Simulation summary

a (100)-oriented Ga₄InAs₄Sb surface in Imm2, orthorhombic (film thickness 8.3 Å) was studied in HSE06, where its surface energy equals 0.6 J/m². Within PET-MAD-S 1.6+D3(BJ) (machine-learned potential), a (11-20)-oriented TiSi₂C₃ surface in P3m1, trigonal (film thickness 6.3 Å) is found to have a surface energy of 2.6 J/m². Within PET-OMat-S (machine-learned potential), a (10-10)-oriented Zn₃Pd₂PtZr₃ surface in P-62m, hexagonal (film thickness 6.2 Å) is found to have a surface energy of 1.6 J/m². a (110)-oriented zinc blende beryllium polonide surface (film thickness 8.2 Å) was studied in PET-MAD-S 1.6 (machine-learned potential), where its surface energy equals 0.4 J/m². a (110)-oriented SnCuBa surface in C2/m, monoclinic (film thickness 8.3 Å) was studied in PBEsol, where its surface energy equals 0.8 J/m². The (110) surface of ScNbCo2Sb2 in Pmn21 (11.3 Å film) was studied in rVV10 (remark: doubtful: it includes the strain energy of another functional's geometry), where its surface energy equals 2.0 J/m². a (101)-oriented Rh₄MnHf₅ surface in P4/mmm, tetragonal (film thickness 9.4 Å) was studied in PET-OMat-S (machine-learned potential), where its surface energy equals 2.1 J/m². a (110)-oriented Mo₄W₂Ta surface in I4mm, tetragonal (film thickness 11.1 Å) was studied in PET-MAD-S 1.6 (machine-learned potential), where its surface energy equals 3.1 J/m². Within PET-MAD-S 1.6 (machine-learned potential), a (010)-oriented NiTaP surface in Pnma, orthorhombic (film thickness 7.1 Å) is found to have a surface energy of 2.3 J/m². Within PBEsol, the (11-20) surface of Zr2Zn2GaAl in P-6m2 (8.5 Å film) is found to have a surface energy of 1.8 J/m². a (10-10)-oriented InAuZr surface in P-62m, hexagonal (film thickness 6.2 Å) was studied in PET-OMat-S (machine-learned potential), where its surface energy equals 1.3 J/m². Within SevenNet-l3i5 (machine-learned potential), the (010) surface of Cs2BaCd2O4 in C2/m (7.9 Å film) is found to have a surface energy of 0.3 J/m².